DFT results

compound; system; functional; remark; activation barrier from the adsorbed reactant [eV]
reaction Al(N(CH3)2)(acac)* → Al(N(CH3)2)* + acac* on Al-terminated RuAl(100); acac: acetylacetonate; optB88-vdW//rev-vdW-DF2; the same calculation in rev-vdW-DF2 missed its lab check; 1.65